DFT results

Calculations on ordered Ta0.75Nb0.25Mo in #229 with PET-OMat-S (machine-learned potential) yield a mixing energy relative to Ta3Mo5 and Ta3Nb5 in the Im-3m structure of -41.24 meV/atom, a Poisson's ratio (Voigt–Reuss–Hill average) of 0.378, an aggregate compressional wave velocity VP of 4.866 km s⁻¹, a speed of sound (shear waves, polycrystal) of 2.155 km s⁻¹ and a Debye temperature (elastic) of 282.3 K.